Simulation summary

RhIr13Ti2 in Cm, No. 8, closely spaced impurity pair
functional: optB88-vdW
DOS within ~0.4 eV of E_F: 0.769 states/eV per atom

Ni4CoFeS8 in I-4m2, No. 119
functional: MS-B86bl
DOS within ~0.4 eV of E_F: 0.486 states/eV per atom

TaHf2Se4Te2 in P3m1, No. 156, neutral vacant Se site (site 3 of 4), 36-atom supercell
functional: SCAN+rVV10
DOS within ~0.4 eV of E_F: 0.394 states/eV per atom

(100) Pd3Ta surface in P21/m, No. 11, 9.5 Å slab
functional: DFT (r2SCAN)
surface energy σ: 1.97 J/m^2